DFT results

Formula; Theory; Remark; Migration energy of the Cl–vacancy pair on Ir sites along [001] [eV]; Migration energy of the Cl–vacancy pair on Ir sites along [12̄0] [eV]; Migration activation energy Em of interstitial(cy) Cl parallel to [001] [eV]; Migration activation energy Em of interstitial(cy) Cl parallel to [12̄0] [eV]
Cl diffusion along the Σ5(210)[001] STGB in fcc Ir; DFT-PBEsol; the same calculation in r2SCAN missed its lab check; 2.14; 2.75; 0.68; 1.59